Simulation summary

## the gas-phase dissociative ionization e⁻ + InCl2(OCH2CF3) → InCl2⁺ + OCH2CF3 + 2 e⁻
r2SCAN-D4//ωB97X-D3(BJ) results
remark: not checked against measurements
thermodynamic threshold energy at 0 K: 11.16 eV

## adsorbed CH$_3$C(CH$_2$)O on Cu(111)
rev-vdW-DF2 results
Bader charge on the adsorbate (net): -0.50 e
adsorption-induced work function shift Δφ for a surface area of 0.9 nm² per adsorbate: -0.70 eV
top harmonic vibrational frequency of the adsorbed species: 3095 cm⁻¹

## free-standing (111) slab of polar orthorhombic (Pca21) ZrO$_2$ with 5 cation layers, polar axis along c, in-plane lattice parameters relaxed, areas refer to the as-cut cell, clean surfaces
r2SCAN+rVV10 results
remark: not checked against measurements
average nearest-neighbour bond length in cation plane 1 starting from the polarisation's positive face: 2.111 angstrom
average nearest-neighbour bond length in cation plane 2 starting from the polarisation's positive face: 2.131 angstrom
average nearest-neighbour bond length in cation plane 3 starting from the polarisation's positive face: 2.133 angstrom
average nearest-neighbour bond length in cation plane 4 starting from the polarisation's positive face: 2.132 angstrom
average nearest-neighbour bond length in cation plane 5 starting from the polarisation's positive face: 2.115 angstrom

## an isolated pair of neutral P and Y atoms, lowest electronic state found, classical scattering by the repulsive part of the potential, Y striking P at rest, by laboratory energy
scalar-relativistic r2SCAN results
remark: not checked against measurements
nuclear stopping cross section at 387 eV: 588 eV Å²
nuclear stopping cross section at 1161 eV: 1040 eV Å²
nuclear stopping cross section at 3870 eV: 1650 eV Å²
nuclear stopping cross section at 11611 eV: 2350 eV Å²

## the gas-phase dissociative ionization e⁻ + SnCl(OH) → Sn(OH)⁺ + Cl + 2 e⁻
CCSD(T)//ωB97X-D3(BJ) results
remark: not checked against measurements
thermodynamic threshold energy at 0 K: 10.84 eV

## amorphous HfO2 with 6.7 OH per nm², tetrakis(dimethylamido)hafnium adsorbed on a full inhibitor layer of aniline (bound by aniline + OH* → C6H6N* + H2O; 4.2 per nm²), 1.19 nm² cell, gas at 10 Pa
transition-state theory on optB88-vdW//r2SCAN+rVV10 results
remark: not checked against measurements; one patch of a glass that a learned potential made; with estimated vibrations
log10 of the equilibrium fractional coverage by the intact molecule at 250 °C, ignoring reactions: -6.7

## otherwise H-covered Ge(110), band of the Ge-H stretch of GeH bonded to three Ge (one mode per cell) at the reacting site after the step GeH3* → GeH* + H2(g) (at two bonded surface atoms (Ge-GeH3 and Ge-H)), 1.4 nm² cell
rev-vdW-DF2 results
remark: the product may have lower forms
harmonic wavenumber: 1975 cm⁻¹

## bare Ru(0001), reaction Hf(NEtMe)4 → Hf(NEtMe)3* + NEtMe* (Hf(NEtMe)4 = tetrakis(ethylmethylamido)hafnium) at a full inhibitor layer of ethanol (bound by EtOH → C2H5O* + ½ H2; 5.7 per nm²), 1.57 nm² cell, gas at 10 Pa
transition-state theory on rev-vdW-DF2//r2SCAN+rVV10 results
remark: not checked against measurements; an unconfirmed saddle; the inhibitors move aside, over an unknown barrier; with estimated vibrations
log10[k(250 °C)/s⁻¹] for the adsorbed precursor state reacting: -13.6

## am-InGaZnO$_4$, O atom (bonded to 2 In and 2 Ga; 3.98 Å from the defect) at interstitial H (charge -1; as H on metal; nearest metals Ga at 1.6 Å, In at 2.1 Å, In at 2.7 Å, Zn at 3.3 Å and In at 3.4 Å)
r2SCAN meta-GGA results
remark: not checked against measurements; a learned potential made the glass; usually not the lowest form at this charge; without the cell's charged background, about 0.2 eV higher per unit of positive charge; with the core hole its sign may differ
initial-state O 1s core-level binding energy shift relative to the O average in the defect-free film: -0.13 eV
initial-state ΔBE(O 1s) vs. the same atom without the defect: 0.07 eV

## regular Al-O bond near the a-Al$_2$O$_3$/a-InGaZn$_4$O$_7$ interface, 0.9 Å into the amorphous Al2O3 from interface 1, total charge 0, reaction: Al-O + H2 → Al-H + H-O
HSE06 + transition-state theory with a kT/h prefactor results
remark: one path at one site in one model; not checked against measurements
log10 of the ZPE-corrected reverse rate constant in s⁻¹ at 125 °C: 8.2
log10 of the ZPE-corrected reverse rate constant in s⁻¹ at 400 °C: 10.4

## coherently strained Ru on Ni(100)
rev-vdW-DF2 results
remark: the same calculation in r2SCAN+rVV10 missed its lab check on wetting
incremental formation energy per atom of layer 1 vs. unstrained bulk metal (negative values indicate wetting): 0.58 eV
formation energy per atom of monolayer 2 relative to the unstrained bulk metal: 0.64 eV
formation energy per atom of monolayer 3 relative to the unstrained bulk metal: 0.45 eV
surface energy change Δγ at 1 ML, with the film metal referenced to its bulk: 1.52 J m⁻²
binding energy per atom of the first monolayer relative to free atoms (positive = bound): 6.58 eV
ΔE$_{bury}$ per atom (first ML beneath one substrate layer): -0.09 eV

## S in place of N at the 180° domain wall on (11-20) in wurtzite AlN, the armchair inversion boundary, charge +1, one defect per 107 Å² of wall
r2SCAN on r2SCAN+rVV10 geometries results
remark: not checked against measurements; uncorrected for its images' field, which can attract the wall
defect-to-DW binding energy (positive means attraction): 0.041 eV
magnitude of ΔE between the domains on either side of the wall: 0.000 eV

## the Σ59 (3 3 10)[1-10] symmetric tilt grain boundary in bcc Ta
r2SCAN meta-GGA results
remark: may include another fault beside the boundary; may depend on the cell's size
nearest-neighbor Ta-Ta distance (shortest): 2.64 angstrom

## gaseous Ru(cod), name: (1,5-cyclooctadiene)ruthenium
ωB97X-D3(BJ) results
zero-point energy: 4.981 eV

## bilayer of a-HfO$_2$ on top of a-In$_2$O$_3$, O vacancy with added 2 H (charge +4; 2.1 Å into the amorphous In2O3 from the interface; nearest its centre are O at 0.9 Å, In at 1.8 Å and O at 1.9 Å) in a stack
PBEsol on HSE06 geometries results
remark: atoms' shifts narrowly missed their lab check; one small model of the interface; the passivant doesn't stay bonded at the defect
defect-induced O 1s BE shift in the initial-state approximation (one atom, 4.3 Å from the defect center): 0.40 eV
defect-induced Hf 4f BE shift in the initial-state approximation (one atom, 4.5 Å from the defect center): 0.69 eV
defect-induced O 1s BE shift in the initial-state approximation (one atom, 4.8 Å from the defect center): 0.60 eV
defect-induced In 3d BE shift in the initial-state approximation (one atom, 4.9 Å from the defect center): 0.65 eV
defect-induced Hf 4f BE shift in the initial-state approximation (one atom, 5.1 Å from the defect center): 0.33 eV
defect-induced In 3d BE shift in the initial-state approximation (one atom, 5.4 Å from the defect center): 0.62 eV

## amorphous InGaZnO_x (In/Ga/Zn molar ratio 3/1/2), Zn atom (bonded to 4 O at 1.88 to 2.05 Å), melt-quench model no. 2, without defects
r2SCAN meta-GGA results
remark: such values missed their lab check; a learned potential made the glass
nuclear quadrupole coupling constant C_Q of ⁶⁷Zn: -21.9 MHz
electric-field-gradient (EFG) asymmetry η: 0.86